DFT results

HISS predicts that monoclinic PdPt₅Cu₄ in P2/m has an energy relative to the composition-weighted average of Pt₃Cu₂ and Pd₃Cu₂ in their R3̄m forms of -17.77 meV per atom.